Calculated properties

W replacing Hf near the interface of amorphous HfO₂ on a single WS₂ layer, at a depth of 2.3 Å in amorphous HfO₂ from interface 1, 6-fold coordinated by O; HISS (remark: one site in one model; not converged with the cell's size; the same calculation in HSE06 missed its lab check); disproportionation energy U_eff for 2 D^q → D^(q+1) + D^(q−1), q = +1 0.53 eV